DFT results

formula & case & theory & remark & result \\
\hline
near-interface V_Al, SiO$_2$ on the polar faces of Al$_{0.25}$Ga$_{0.75}$N & 5.8 Å into the Al0.25Ga0.75N from interface 1, the metal face, (0001), of Al0.25Ga0.75N against SiO2, at a site bonded to 4 N, Fermi level at the VBM of Al0.25Ga0.75N, against fcc Al & HISS & one site in one model; not converged with the cell's size; a hybrid's energy for a metal is a doubtful reference; not checked against measurements & formation energy (charge -2) 14.17 eV \\
single H trapped at an O vacancy in amorphous In–Hf–O with an In:Hf cation ratio of 5:1 & mean over sites, E$_F$ = E$_c$, versus ½O$_2$ and ½H$_2$ & r2SCAN & a learned potential made the glass; not checked against measurements; some of its traps are shallow in r2SCAN, and may ionise in a larger cell & formation energy (charge -1) 4.84 eV \\
an O vacancy near the interface of HfO2 on Ga-terminated GaAs(001) & 0.4 Å into the amorphous HfO2 from interface 2, the lower cation-terminated (001) face of GaAs against HfO2, at a site bonded to 2 Ga + 1 Hf, Fermi level at the VBM of GaAs, against O2 molecules & HISS & one site in one model; a lower structure may be missing; not checked against measurements & formation energy (charge +2) 3.78 eV \\
Zr(CH3)Cp2 adsorbed on Al-terminated D023-ZrAl3(110) & - & r2SCAN+rVV10//rev-vdW-DF2 & the same calculation in rev-vdW-DF2 missed its lab check & formation energy (against Zr(s), CH4(g) and H2(g)) 10.29 eV \\
atomic H adsorbed on Al/Ni-terminated NiAl(110) precovered with 3.0 (EtCp) per nm² & lateral cell area: 1.64 nm² & r2SCAN+rVV10//rev-vdW-DF2 & the same calculation in rev-vdW-DF2 missed its lab check on clean surfaces & formation energy (against H2(g)) -0.47 eV \\
an O vacancy near the interface of Si2N2O on Si(001) & 4.0 Å into the amorphous Si2N2O from interface 1, at a site bonded to 2 Si, Fermi level at the VBM of Si, against O2 molecules & r2SCAN & one site in one model; not checked against measurements & formation energy (charge +2) 7.20 eV; formation energy (charge +1) 7.13 eV; formation energy (charge 0) 5.69 eV \\
near-interfacial Fe_i defect in the SiO$_2$-on-Si(001) structure (model #2) & 1.5 Å into the Si from interface 1, bonded to 4 O at charge +2, bonded to 6 Si at charge -2, Fermi level at the VBM of Si, against bcc Fe & HISS & one site in one model; includes a wider rearrangement of the stack; the defect moves or rebonds away from this site; a charge may be bound only by the small cell; a hybrid's energy for a metal is a doubtful reference; not checked against measurements & formation energy (charge +1) 0.32 eV \\
Al(CH3CH(CH2)CH3)(acac) adsorbed on Al-terminated Ni2Al3(10-11) & acac: acetylacetonate & r2SCAN+rVV10//rev-vdW-DF2 & the same calculation in rev-vdW-DF2 missed its lab check & formation energy (against Al(s), CH4(g), H2O(g) and H2(g)) 4.38 eV \\
oxygen vacancy in amorphous indium–gallium–zinc oxide (In:Ga:Zn atomic ratio 5:1:3) & 6 sites averaged, 2 In and 2 Zn around the O site, E$_F$ at the conduction band minimum, chemical potential referenced to ½O$_2$ & HSE06 & a learned potential made the glass; not checked against measurements & formation energy (charge +2) 2.31 eV \\
BHOC(CH$_3$)(CHC(CH$_3$)(O)) adsorbate on Rh(100) & - & rev-vdW-DF2 & this method missed its lab check; a bond is so stretched that an adsorbate may be little more than its pieces; some starts fell apart, so it may be short-lived & formation energy (against BH3(g), H2O(g), CH4(g) and H2(g)) 1.52 eV \\
interstitial F near the interface of amorphous HfO2 on amorphous InGa3Zn2O8 & 5.4 Å into the amorphous InGa3Zn2O8 from interface 1, bonded to 1 Ga at charge +1, bonded to 2 Zn at charge -1, Fermi level at the VBM of amorphous InGa3Zn2O8, against F2 molecules & HSE06 & one site in one model; not checked against measurements & formation energy (charge 0) -0.44 eV; formation energy (charge -1) 0.33 eV \\
CH$_2$CN on the Al-precovered (14.3 atoms nm⁻²), Al/Co-terminated CoAl(110) surface & lateral cell area: 0.91 nm² & rev-vdW-DF2 & this method missed its lab check on clean surfaces & formation energy (against CH4(g), NH3(g) and H2(g)) 2.14 eV; change in adsorption energy from the clean surface (positive if weaker) -0.23 eV \\
O interstitial near the amorphous Al$_2$O$_3$/amorphous SiO$_2$ interface & 0.7 Å into the amorphous SiO2 from interface 2, bonded to 1 Al + 1 Si at charge +1, bonded to 1 Al + 1 Si at charge -2, Fermi level at the VBM of amorphous Al2O3, against O2 molecules & r2SCAN & one site in one model; the defect moves or rebonds away from this site; not checked against measurements & formation energy (charge +1) 1.70 eV \\
SiH$_2$OCH$_3$(ads) on HfSi(210) (Si-term., b < c < a) & - & rev-vdW-DF2 & this method missed its lab check & formation energy (against CH4(g), H2O(g), SiH4(g) and H2(g)) -1.03 eV \\
Si on Hf's site near the interface of Hf0.5Zr0.5O2/SiO2 on Si(001) & 0.9 Å into the amorphous Hf0.5Zr0.5O2 from interface 2, the first interface of SiO2 with Hf0.5Zr0.5O2, at a site bonded to 6 O, Fermi level at the VBM of Si, against Si and hcp Hf & r2SCAN & one site in one model; not converged with the cell's size; not checked against measurements & formation energy (charge 0) 2.44 eV \\
substitutional N at the O site in amorphous InGaZnO$_4$ quenched at 270 K/ps & O site, host distances d(O–Ga) = 1.87, 1.92 Å, d(O–In) = 2.18 Å, d(O–Zn) = 2.22 Å, E$_F$ = E$_{CBM}$, μ = ½E(N$_2$) and ½E(O$_2$) & DD-PBE0 & a learned potential made the glass; not checked against measurements, and a related check on crystals missed; one site in one model; may include the glass's own relaxation; includes a lasting rearrangement of the glass & formation energy (charge -1) 3.10 eV \\